Calculated properties

r²SCAN ΔSCF on r²SCAN+rVV10 geometries run on (101) surface of α-cristobalite SiO2 with a single-silanol density of 4.9 nm⁻², O atom (in C6H15O6Si; bonded to C and Si; accepting an H bond from O; one of 3 alike) of the adsorbed product of the step O-Si(OEt)3* + O3 → O-Si(OEt)2(OCHMe-OOOH)* (earlier: Si(OEt)4 binds at O-H and loses OEt as EtOH), coverage 0.61 per nm² (remark: its lab check passed, but had no case like this; the product may have lower forms) finished: core-level O 1s binding energy (from the vacuum level of the adsorbate-free surface, calibrated to one measured line) = 538.40 eV, core-level O 1s binding-energy shift (relative to the substrate's own line) = 0.43 eV, initial-state part of the O 1s shift (relative to the substrate's own line) = 0.50 eV, final-state (screening) part of the O 1s shift (relative to the substrate's own line) = -0.07 eV
HSE06 run on carbon in Fd-3m, Mg_C-V_C associate, net spin 2 μB at charge -2 and 1 μB at charge -3 (remark: an unsure charge correction; such values missed their lab check) finished: emission width at 0 K (electron capture at charge -2) = 0.15 eV, emission width at 0 K (hole capture at charge -3) = 0.15 eV
HISS run on V_N near the interface of SiO2 and Si3N4, with SiO2 on top, 1.8 Å into the amorphous Si3N4 from interface 1 (remark: one site in one model; the defect moves or rebonds away from this site; the same calculation in HSE06 missed its lab check) finished: transition level above valence band of amorphous Si3N4 (+1/-1) = 3.01 eV
rev-vdW-DF2 run on CH3C(CH2)CH3 adsorbed on Ni(111) (remark: this method missed its lab check on binding energies) finished: harmonic free energy of adsorption at 10 Pa (200 °C) = 0.16 eV, harmonic free energy of adsorption at 10 Pa (300 °C) = 0.43 eV, harmonic free energy of adsorption at 10 Pa (400 °C) = 0.70 eV
transition-state theory on RPBE with PBEsol's prefactor run on Hf monomer on Rh(110) (remark: the same calculation in r2SCAN+rVV10 missed its lab check on barriers; the adatom is metastable, as it's lower once it enters or rearranges the surface) finished: rate per path of hopping in the easiest direction (25 °C) = 3.9e+07 s⁻¹, rate per path of hopping in the easiest direction (100 °C) = 3.1e+08 s⁻¹, rate per path of hopping in the easiest direction (250 °C) = 3.3e+09 s⁻¹, rate per path of hopping in the easiest direction (400 °C) = 1.2e+10 s⁻¹
RPBE-D3//r²SCAN+rVV10 run on AlEt3 adsorbed on GaN(0001), with OH on three in four of the top Ga atoms and H2O on the rest, coverage 0.95 per nm², reacted: split into AlC4H11O (with OH from the surface, on O) and C2H5 (on Ga), 1 Al-C bond opened (remark: not checked against measurements; the slab has an unscreened polarization field; counts from the monomer, though the vapour can be largely dimers; the surface is metastable, as it has a lower form; other products may be lower) finished: reactive adsorption energy from the gas (negative if exothermic) = -1.53 eV
r2SCAN run on amorphous In-Ga mixed oxide with a molar In-to-Ga ratio of 1:5, O atom (bonded to 1 In and 2 Ga; 3.29 Å from the defect) at an O vacancy (charge 0; the missing O was bonded to 3 Ga; nearest metals Ga at 1.5 Å, Ga at 1.6 Å, Ga at 2.1 Å, Ga at 3.3 Å and Ga at 3.4 Å) (remark: not checked against measurements; a learned potential made the glass; with the core hole its sign may differ) finished: initial-state O 1s binding-energy shift (relative to its element's mean in the defect-free film) = 0.28 eV, initial-state O 1s binding-energy shift (relative to the same atom without the defect) = 0.10 eV
PW6B95-D3(BJ)//ωB97X-D3(BJ) run on the gas-phase abstraction Ni(tmeda)Cl2 + NH2 → Ni(CH3N(CH3)CH2CHN(CH3)CH3)Cl2 + NH3, tmeda: tetramethylethylenediamine (remark: the same calculation in ωB97M-V missed its lab check on transition metals' reaction enthalpies; spin-contaminated) finished: reaction enthalpy at 298 K = -95.1 kJ/mol
ωB97M-V/C-PCM//B3LYP-D4 run on aqueous cleavage of the Si-Si bond of SiHF-Si on an edge of a ten-atom silicon cage capped with H, as on a (100) face (a cluster model of silicon), by OH⁻ with N(CH3)4⁺, 3 further explicit waters, etchant at 1 mol/L, its parts already together, associative path (remark: this method missed its lab check; the change with temperature is unreliable; rough, as its top isn't a saddle) finished: log10 of the Eyring rate per bond in s⁻¹ (80 °C, 1 mol/L of preassociated etchant) = 6.3
r2SCAN run on HfOsGe in P-62m (remark: not checked against measurements; the phonons aren't converged; the lattice has imaginary phonons at 295 K in one or more functionals) finished: product ρλ of resistivity and mean free path (constant mean free path, along a) = 38.7 ×10⁻¹⁶ Ω m², product ρλ of resistivity and mean free path (constant mean free path, along c) = 7.37 ×10⁻¹⁶ Ω m², product ρλ of resistivity and mean free path (constant mean free path, averaged over directions) = 16.0 ×10⁻¹⁶ Ω m²
HSE06-D3(BJ)//r²SCAN+rVV10 run on hydroxylated anatase TiO2(001) (4.7 terminal OH nm⁻²), reaction O-TiCl3* + H2O → O-TiCl2(OH)* + HCl (co-reactant's ligand exchange; following O-H* + TiCl4 → O-TiCl3* + HCl; the grafted Ti is bonded to one O and one OH of the surface), 1.28 nm² cell (remark: not checked against measurements) finished: reaction energy (from the separated reactants to the separated products, at the best site found) = -0.33 eV
PBEsol on HSE06 geometries run on alpha-aluminium oxide, point defect S_O, charge +1, spin 1/2, about C2 symmetry, nucleus: Al with 6 O at 1.84 to 2.06 Å, 4.74 Å from the atom with the most spin, mean of 2 alike (remark: this charge is never the stable one) finished: quadrupole coupling eQVzz/h of ²⁷Al = 3.38 MHz, net spin on the atom (in its Voronoi cell) = 0.005 electrons
r²SCAN+rVV10 run on Si(100)-(2×1), with one H on each dimer atom, loss peak (mostly the Si-H stretch of SiH bonded to three Si) in the infrared difference spectrum (after less before, reacting groups only, field normal to the surface, 20 cm-1 line width) of the step Si-H* + Hf(NEtMe)4 → Si-Hf(NEtMe)3* + HNEtMe, 1.2 nm² cell (remark: the product may have lower forms) finished: harmonic wavenumber = 2157 cm-1
r²SCAN+rVV10//rev-vdW-DF2 run on AlH3(N(CH3)3) adsorbed on Al/Co-terminated CoAl(110) precovered with 17.6 Co per nm², 0.91 nm² cell (remark: the same calculation in rev-vdW-DF2 missed its lab check on clean surfaces; the energy of spin polarization is rev-vdW-DF2's; an adsorbed state may be short-lived; it may split as it lands; the slab's lower magnetic state isn't used) finished: adsorption energy (negative if bound) = -3.58 eV
r2SCAN run on (Ca, Hf) co-doped layered hexagonal AlN with 8.33% Ca and 8.33% Hf on the cation sites, layers held flat, clamped to the wurtzite phase's (0001) plane at +2% biaxial strain, one quasi-random Al40Ca4Hf4N48 cell (remark: not checked against measurements) finished: lattice constant a = 3.271 Å, lattice constant c = 4.450 Å
PBEsol run on m-phase ZrO2 (P21/c) containing strontium at 3.12% and niobium at 6.25% of all cations, stress-free, one quasi-random Zr29Nb2SrO64 cell (remark: not checked against measurements) finished: energy relative to the polar Pca21 phase = -46.3 meV per formula unit
rev-vdW-DF2 run on outward O diffusion at NiSi(010) (Ni/Si termination), axes b < a < c, the most weakly bound atom of an adsorbed layer of 5.2 O atoms/nm² (3 per cell), with the others left on the surface, from its most stable site up to 2.15 Å deep to that on the surface (remark: not checked against measurements; a whole plane shifted sideways, so it may depend on the slab's size; metastable, as a structure with a displaced host atom lies lower; a lower route may have been missed) finished: overall barrier (without zero-point energy) = 0.37 eV, zero-point correction to the barrier = -0.04 eV, rate prefactor (300 °C) = 1e+13 s⁻¹
RPBE on rescaled r²SCAN geometries run on cobalt in Fm-3m, substitutional-interstitial Cu-C pair (Cu on the Co site), 108-site supercell, 1.93 Å apart, sharing 4 host neighbours, C beside 5 Co (remark: not checked against measurements) finished: binding energy (positive if they attract) = -0.257 eV
a mean-field microkinetic model on rev-vdW-DF2 (worse than guessing on published processes) run on thermal ALD of platinum films on Pt(111) from PtF6, with N2H4 as the second reactant, doses: 10 Pa for 2 s then 100 Pa for 10 s, with 5 s purges (remark: this model missed its lab check; the precursor may go on decomposing, so the real window may end far lower; the film may be impure; by-products leave only because the model's crowding weakens their binding) finished: highest temperature of the ALD window (scanned from 50 to 400 °C) = 125 °C
LAK on r²SCAN geometries run on amorphous Ga2O3, Ga atom (bonded to 5 O at 1.89 to 2.16 Å), defect-free, quenched sample 5 (remark: such values missed their lab check; a learned potential made the glass) finished: quadrupole coupling C_Q of ⁷¹Ga = 8.3 MHz
r²SCAN on HSE06 geometries run on bixbyite indium sesquioxide, Mg_In-Ti_In associate, charge +1, spin 1/2, on the In site with 6 O at a mean 2.18 Å and the In site with 6 O at a mean 2.19 Å, about C1 symmetry, nucleus: In with 6 O at 2.15 to 2.32 Å, 3.65 Å from the atom with the most spin (remark: a lower, rearranged state exists; the isotropic part lacks core polarization) finished: isotropic ¹¹⁵In hyperfine coupling a = -23.2 MHz, axial ¹¹⁵In hyperfine coupling b (A∥ = a + 2b) = -0.94 MHz
HISS run on ordered Hf0.5Zr0.5O2 in Pc, C_O-H_i associate, on the O site with 2 Hf + 2 Zr neighbours at a mean 2.19 Å, net spin 1 μB at charge 0 and 0 μB at charge -1, in a metastable form at charge 0 (remark: one charge is never the lowest (negative U); the host also self-traps holes; such values missed their lab check) finished: emission width at 0 K (hole capture at charge -1) = 0.51 eV
HSE06 (partly with r²SCAN force constants) + T-matrix and Boltzmann transport run on wurtzite aluminum nitride, point defect Pt_i, neutral, 1e20 defects/cm³, averaged over directions (remark: the same calculation in r2SCAN missed its lab check) finished: lattice thermal conductivity at 300 K (free paths limited by boundaries to 20 nm) = 24.2 W/(m K), lattice thermal conductivity at 300 K (free paths limited by boundaries to 100 nm) = 43.3 W/(m K), lattice thermal conductivity at 300 K (free paths limited by boundaries to 1000 nm) = 58.1 W/(m K)
TASK on r²SCAN geometries run on magnesium-doped GaAlAs2 (P-4m2) containing 3.4×10²⁰ cm⁻³ of substitutional Mg_Ga (3.12% of that sublattice), ordered alloy, periodic array of neutral dopants, at the undoped r2SCAN lattice, no spin-orbit coupling (remark: not checked against measurements) finished: dopant scattering potential for holes (rms matrix element times cell volume, between states 0.48 Å⁻¹ apart and 0.17 eV from the band edge) = 35 eV Å³